## Si(100)-(2×1), with one Cl on each dimer atom, one impact of a neutral 15 eV Ar atom, incident along the normal, aimed at a point 0.1 Å from the highest Si atom, on a line that passes 0.75 Å from Cl 1.9 Å above the top and 0.10 Å from Si at the top, slab at 0 K, depths below the host's highest atom, negative above it
r2SCAN molecular dynamics results
remark: one trajectory, not a mean
rise in potential energy 58 fs into the simulation: 3.60 eV
rise in potential energy 99.9 fs into the simulation: 8.79 eV
rise in potential energy 183.9 fs into the simulation: 10.38 eV
rise in potential energy 267.9 fs into the simulation: 8.49 eV
rise in potential energy 351.9 fs into the simulation: 8.31 eV
rise in potential energy 435.9 fs into the simulation: 8.07 eV

## clean (100) surface of tungsten, one impact of a neutral 15 eV He atom, incident along the normal, on a line that passes 1.46 Å from W at the top and 1.59 Å from W at the top, slab at 0 K, depths below the host's highest atom, negative above it
r2SCAN molecular dynamics results
remark: one trajectory, not a mean
rise in potential energy 126.9 fs into the simulation: 3.71 eV
rise in potential energy 168.9 fs into the simulation: 3.76 eV